DFT results

Calculations on Cl$_{6}$PoRb$_{2}$ (No. 225) with DFT-r2SCAN yield an average electron effective mass of 0.62 m0.
With DSH, we obtain for Mg3Zn2O5 (C2/m) a calculated electronic band gap of 6.0 eV.
With DFT-HSE06, we obtain for Al$_{3}$AsGaSb$_{3}$ (No. 38) (at 2 GPa) a d$_{max}$ from Sb to its first coordination shell of 2.646 Å and a ΔV/V of -3.139 %.
Calculations on Sr4P2ClBr (P2/m) with DFT-PBEsol yield a bulk modulus B of 33 GPa.
Calculations on NiAs-type NbS (P63/mmc) (+2% uniaxial strain along [1-100], other dimensions held) with DFT-r2SCAN yield a lowest zone-center optical phonon frequency (negative if imaginary) of 138.1 cm^-1.
Calculations on CdSeTe$_{4}$Zn$_{4}$ (No. 44) with DFT-r2SCAN yield a low-frequency dielectric constant of 11.
Calculations on AgIn$_{2}$LaZn (No. 107) with WC yield a mean atomic volume of 23 A^3/atom.
Calculations on Ca$_{6}$HfSSe$_{7}$ (No. 107) with DFT-HSE06 (remark: doubtful: it includes the strain energy of another functional's geometry) yield an enthalpy of mixing ΔH$_{mix}$ from the Fm$\bar{3}$m end members Ca$_{6}$HfS$_{8}$ and Ca$_{6}$HfSe$_{8}$ of 3.224 meV atom⁻¹.
Calculations on Cd$_{2}$O$_{8}$Sn$_{3}$ (No. 12) with r2SCAN+D3(BJ) yield a ΔE$_{f}$ of -1.7 eV atom⁻¹.
Calculations on NbTaWMo (Pmmm) with HSEsol (remark: without LO-TO splitting) yield a highest phonon wavenumber at q = 0 (without LO–TO splitting) of 260 cm^-1.
With DFT-PBEsol, we obtain for LiZnN (F-43m) a mass per unit volume of 5.027 g cm⁻³, a ⟨d$_{NN}$⟩ of 2.100 Å, a unit-cell edge length a of 4.850 Å and a N-site bond length averaged over the 8 nearest neighbours of 2.100 Å. When LiZnN (F-43m) is measured, the density is 4.61 g/cm³ (antifluorite type) and a = 4.89 Å (C1 type, ordered).
With DFT-PBEsol, we obtain for I$_{6}$PoRb$_{2}$ (No. 87) a low-frequency dielectric constant of 10.
Calculations on GaMoPd (No. 187) with r2SCAN+SOC yield a DOS within ~0.2 eV of E$_{F}$ of 1.182 states/eV per atom and a ⟨v$_{F}$⟩ of 2.459 10⁵ m/s.
With DFT-PBEsol, we obtain for Cu2Sb-type MnAlGe (P4/nmm) (at 5 GPa) (remark: without LO-TO splitting) a highest phonon wavenumber at q = 0 (without LO–TO splitting) of 356 cm^-1.
Calculations on CsS$_{2}$Sc (No. 194) (uniaxial [1$\bar{1}$00] strain of -1.5%) with MACE-MPA-0+D3(BJ) (machine-learned potential) yield a lowest zone-center optical phonon frequency (negative if imaginary) of 52.53 cm^-1.
With HSE12+SOC, we obtain for HfLaNbO$_{6}$ (No. 163) (under biaxial strain of -1% in the (0001) plane) a calculated electronic band gap of 5.9 eV.
Calculations on AlIn3P2AsSb (P1) with HISS yield a lowest zone-center optical phonon frequency (negative if imaginary) of 67.70 cm^-1.
Calculations on PtS$_{6}$SnTi (No. 156) with HSE06+D3(BJ) yield a mean atomic volume of 19 A^3/atom.
Calculations on SrLa2Se2F4 (I4/mmm) with DFT-PBEsol yield a C$_{13}$ of 61.04 GPa, a C$_{33}$ of 124.0 GPa, a C$_{44}$ of 43.82 GPa, a ν$_{VRH}$ of 0.282, a longitudinal wave velocity of the polycrystalline aggregate of 4.908 km/s and a speed of sound (shear waves, polycrystal) of 2.703 km/s.
Calculations on N$_{4}$TiY$_{3}$ (No. 65) with PET-OMat-S (machine-learned potential) yield a ΔE$_{f}$ of -1.7 eV atom⁻¹.
With DFT-PBEsol, we obtain for SrCu2SiAs (I4mm) (on the lattice of SrPd2SiAs) a bulk resistivity at room temperature of 25 μΩ cm.
Calculations on Co2NiGa (F-43m) with DFT-HSE06 yield a total magnetic moment per atom of 1.1 μB per atom.
With DFT-HSE06, we obtain for Ge$_{3}$Ni$_{4}$Sn$_{5}$ (No. 215) (uniaxial [001] strain of +2.4%) a mean atomic volume of 18 A^3/atom.
Calculations on AgCl$_{2}$Cu (No. 115) with PET-MAD-S 1.6 (machine-learned potential) yield a C$_{11}$ of 49.21 GPa, a C$_{12}$ of 34.56 GPa, a C$_{13}$ of 46.47 GPa, a C$_{33}$ of 60.29 GPa and a C$_{44}$ of -1.65 GPa.